- amorphous SiO$_2$ with a free OH coverage of 1.4 per nm², reaction Si* + 2 Zn(CH3)2(g) → [2 Zn in Si's place]* + Si(CH3)4(g) at a top Si atom (originally bonded to 4 O), surface unit cell of 1.45 nm²: ωB97M-V//r2SCAN+rVV10 (remark: not checked against measurements; another Si also takes a fifth neighbour, which the equation doesn't show; one patch of a glass that a learned potential made; the site is in a strained three-membered ring; the surface is metastable, as it has a lower form) conversion reaction energy -0.24 eV